Simulation summary

DFT-r2SCAN predicts that MgGaAlSe2Te2 (space group P1) has a mean high-frequency relative permittivity of 6.230 and a n_avg (long-wavelength limit, mean over directions) of 2.496.